DFT results

When Sc6Ag5 in Immm is calculated with r²SCAN, the plasma frequency is 2.96 eV, the rms Fermi velocity ⟨v_F²⟩^(1/2) is 3.09 ×10⁵ m/s, the ρ0 × λ is 18.8 ×10⁻¹⁶ Ω m², the minimum plasma energy ħω_p is 2.07 eV, the largest principal value of ωp is 3.90 eV and the product of bulk resistivity and mean free path (ρ0λ) along the optimal axis is 11.4 ×10⁻¹⁶ Ω m².
We ran r²SCAN on Sc5Si3 in I4/mcm and found that its plasma frequency is 1.78 eV, its rms Fermi velocity ⟨v_F²⟩^(1/2) is 1.81 ×10⁵ m/s, its ρ0 × λ is 32.0 ×10⁻¹⁶ Ω m², its minimum plasma energy ħω_p is 1.54 eV, its largest principal value of ωp is 2.17 eV and its product of bulk resistivity and mean free path (ρ0λ) along the optimal axis is 25.6 ×10⁻¹⁶ Ω m².
When CrNi3P4 in Pm is calculated with r²SCAN, the plasma frequency is 2.69 eV, the rms Fermi velocity ⟨v_F²⟩^(1/2) is 3.13 ×10⁵ m/s, the ρ0 × λ is 23.2 ×10⁻¹⁶ Ω m², the minimum plasma energy ħω_p is 2.08 eV, the largest principal value of ωp is 3.21 eV and the product of bulk resistivity and mean free path (ρ0λ) along the optimal axis is 17.3 ×10⁻¹⁶ Ω m².
We ran r²SCAN on Sc3Pt4In in Pmma and found that its plasma frequency is 5.49 eV, its rms Fermi velocity ⟨v_F²⟩^(1/2) is 6.67 ×10⁵ m/s, its ρ0 × λ is 11.4 ×10⁻¹⁶ Ω m², its minimum plasma energy ħω_p is 4.96 eV, its largest principal value of ωp is 6.32 eV and its product of bulk resistivity and mean free path (ρ0λ) along the optimal axis is 8.60 ×10⁻¹⁶ Ω m².
When LiMgPdSn in F-43m is calculated with r²SCAN, the plasma frequency is 6.60 eV, the rms Fermi velocity ⟨v_F²⟩^(1/2) is 10.4 ×10⁵ m/s and the ρ0 × λ is 12.0 ×10⁻¹⁶ Ω m².
We ran r²SCAN on V2RhGa in I4/mmm and found that its plasma frequency is 3.03 eV, its rms Fermi velocity ⟨v_F²⟩^(1/2) is 3.59 ×10⁵ m/s, its ρ0 × λ is 20.4 ×10⁻¹⁶ Ω m², its minimum plasma energy ħω_p is 1.49 eV, its largest principal value of ωp is 3.55 eV and its product of bulk resistivity and mean free path (ρ0λ) along the optimal axis is 14.8 ×10⁻¹⁶ Ω m².
When MgZn10In in Pmmm is calculated with r²SCAN, the plasma frequency is 7.24 eV, the rms Fermi velocity ⟨v_F²⟩^(1/2) is 10.7 ×10⁵ m/s, the ρ0 × λ is 10.7 ×10⁻¹⁶ Ω m², the minimum plasma energy ħω_p is 6.94 eV, the largest principal value of ωp is 7.49 eV and the product of bulk resistivity and mean free path (ρ0λ) along the optimal axis is 10.3 ×10⁻¹⁶ Ω m².
We ran r²SCAN on NbPd2Pt in Pmmn and found that its plasma frequency is 3.59 eV, its rms Fermi velocity ⟨v_F²⟩^(1/2) is 3.74 ×10⁵ m/s, its ρ0 × λ is 16.1 ×10⁻¹⁶ Ω m², its minimum plasma energy ħω_p is 3.08 eV, its largest principal value of ωp is 4.18 eV and its product of bulk resistivity and mean free path (ρ0λ) along the optimal axis is 11.7 ×10⁻¹⁶ Ω m².
When SrZnAs2 in Pnma is calculated with r²SCAN, the plasma frequency is 1.02 eV, the rms Fermi velocity ⟨v_F²⟩^(1/2) is 4.01 ×10⁵ m/s, the ρ0 × λ is 288 ×10⁻¹⁶ Ω m², the minimum plasma energy ħω_p is 0.28 eV, the largest principal value of ωp is 1.55 eV and the product of bulk resistivity and mean free path (ρ0λ) along the optimal axis is 155 ×10⁻¹⁶ Ω m².
When Pt4Cu3Ga in P4/mmm is calculated with r²SCAN, the plasma frequency is 5.38 eV, the rms Fermi velocity ⟨v_F²⟩^(1/2) is 9.14 ×10⁵ m/s, the ρ0 × λ is 15.7 ×10⁻¹⁶ Ω m², the minimum plasma energy ħω_p is 5.37 eV, the largest principal value of ωp is 5.38 eV and the product of bulk resistivity and mean free path (ρ0λ) along the optimal axis is 15.7 ×10⁻¹⁶ Ω m².
We ran r²SCAN+rVV10 on ZnIn6Sb2 in P-62m and found that its plasma frequency is 5.26 eV, its rms Fermi velocity ⟨v_F²⟩^(1/2) is 7.56 ×10⁵ m/s, its ρ0 × λ is 14.4 ×10⁻¹⁶ Ω m², its minimum plasma energy ħω_p is 4.92 eV, its largest principal value of ωp is 5.42 eV and its product of bulk resistivity and mean free path (ρ0λ) along the optimal axis is 13.6 ×10⁻¹⁶ Ω m².
When NiPdPtCu in P4mm is calculated with r²SCAN, the plasma frequency is 6.12 eV, the rms Fermi velocity ⟨v_F²⟩^(1/2) is 5.00 ×10⁵ m/s, the ρ0 × λ is 8.63 ×10⁻¹⁶ Ω m², the minimum plasma energy ħω_p is 5.79 eV, the largest principal value of ωp is 6.29 eV and the product of bulk resistivity and mean free path (ρ0λ) along the optimal axis is 7.78 ×10⁻¹⁶ Ω m².
We ran r²SCAN+rVV10 on BaAg2BiS4 in I-42m and found that its plasma frequency is 2.53 eV, its rms Fermi velocity ⟨v_F²⟩^(1/2) is 5.02 ×10⁵ m/s, its ρ0 × λ is 41.2 ×10⁻¹⁶ Ω m², its minimum plasma energy ħω_p is 0.65 eV, its largest principal value of ωp is 3.06 eV and its product of bulk resistivity and mean free path (ρ0λ) along the optimal axis is 28.3 ×10⁻¹⁶ Ω m².
We ran r²SCAN on Y3AlSi2 in Pnma and found that its plasma frequency is 1.91 eV, its rms Fermi velocity ⟨v_F²⟩^(1/2) is 2.75 ×10⁵ m/s, its ρ0 × λ is 39.2 ×10⁻¹⁶ Ω m², its minimum plasma energy ħω_p is 1.36 eV, its largest principal value of ωp is 2.53 eV and its product of bulk resistivity and mean free path (ρ0λ) along the optimal axis is 22.5 ×10⁻¹⁶ Ω m².
When Cu12Ga3Al in P4/mmm is calculated with r²SCAN, the plasma frequency is 8.19 eV, the rms Fermi velocity ⟨v_F²⟩^(1/2) is 10.6 ×10⁵ m/s, the ρ0 × λ is 8.07 ×10⁻¹⁶ Ω m², the minimum plasma energy ħω_p is 8.18 eV, the largest principal value of ωp is 8.19 eV and the product of bulk resistivity and mean free path (ρ0λ) along the optimal axis is 8.04 ×10⁻¹⁶ Ω m².
When BaLaAg4 in Pmmm is calculated with r²SCAN, the plasma frequency is 3.97 eV, the rms Fermi velocity ⟨v_F²⟩^(1/2) is 4.40 ×10⁵ m/s, the ρ0 × λ is 15.4 ×10⁻¹⁶ Ω m², the minimum plasma energy ħω_p is 3.15 eV, the largest principal value of ωp is 4.44 eV and the product of bulk resistivity and mean free path (ρ0λ) along the optimal axis is 13.4 ×10⁻¹⁶ Ω m².